DFT results

With HSE06 hybrid DFT, we obtain for the Sm₂SCl₄(100) surface in C2/c (terminated by Cl over Sm, from the bulk band edges) (remark: 4f levels left out) an electron affinity of 3.71 eV. With r2SCAN meta-GGA, we obtain for the NH₄BPO₄F(110) surface in P2₁3 (terminated by 2 H (out of 3 H) over half a layer of N₂O₂, H, H (out of 3 H) and H, from the bulk band edges) an electron affinity of 0.94 eV. With HSE06 hybrid DFT, we obtain for the (010) surface of Ag2FeSnSe4 in Pmn21 (ending in 2 Se over 2 Ag, from the bulk band edges) an electron affinity of 4.66 eV. Calculations on the Cs₂AgBiBr₆ double perovskite(100) surface (terminated by half a layer of Cs₂Br₂ over AgBiBr₄, from the bulk band edges) with HSE06 hybrid DFT yield an electron affinity of 2.99 eV. With r²SCAN+rVV10, we obtain for the C₄H₈Cl₂NpO₃(001) surface in C2/c (terminated by HCl over H, from the bulk band edges) an electron affinity of 6.18 eV. Calculations on the (001) face of barium magnesium fluoride BaMgF₄ in Cmcm (terminated by half a layer of F over BaMgF, from the bulk band edges) with r2SCAN meta-GGA yield an electron affinity of 0.49 eV. Calculations on the (041) face of thallium iron sulfide TlFe₂S₂ in Cmcm (terminated by Tl over S, from the bulk band edges) with HSE06 hybrid DFT yield an electron affinity of 3.01 eV. Calculations on the Sr₂Sn(OH)₈(100) surface in P2₁/c (terminated by H (out of OH) over O, H, O (out of OH) and Sr, from the bulk band edges) with HSE06 hybrid DFT yield an electron affinity of 1.47 eV. With r²SCAN+U, we obtain for the (100) surface of BaLa2NiO5 in Immm (ending in BaLa2NiO5 over BaLa2NiO5, from the bulk band edges) an electron affinity of 1.19 eV. With r²SCAN+rVV10, we obtain for the C₈H₈DyNO₉(110) surface in P1̄ (terminated by O over 3 H, from the bulk band edges) (remark: 4f levels left out) an electron affinity of 3.33 eV. Calculations on the (001) face of strontium magnesium rhodium oxide Sr₂MgRhO₆ in I4/m (terminated by MgRhO₄ over Sr₂O₂, from the bulk band edges) with HSE06 hybrid DFT yield an electron affinity of 5.71 eV. Calculations on the (001) face of zinc scandium indium sulfide ZnScInS₄ in Imma (terminated by half a layer of Zn over In₂S₄, from the bulk band edges) with HSE06 hybrid DFT yield an electron affinity of 4.58 eV. With HSE06 hybrid DFT, we obtain for the Ba₂P₆O₁₇(101̄) surface in P2₁ (terminated by O (out of BaO) over half a layer of O, half a layer of O, P, O, Ba (out of BaO) and O, from the bulk band edges) an electron affinity of 2.60 eV. With HSE06 hybrid DFT, we obtain for the (001) face of scandium tungsten oxide Sc₃WO₇ in C222₁ (terminated by 2 O over ScW, from the bulk band edges) an electron affinity of 3.53 eV. In the lab, ZrO2 (phase not stated) shows an electron affinity of 2.07 eV. Calculations on the (010) face of zirconium oxide ZrO₂ in Pca2₁ (terminated by O over Zr, O and O, from the bulk band edges) with HSE06 hybrid DFT yield an electron affinity of 2.91 eV. With HSE06 hybrid DFT, we obtain for the BiAsO₄(110) surface in I4₁/a (terminated by 2 O over BiAs, from the bulk band edges) an electron affinity of 3.68 eV.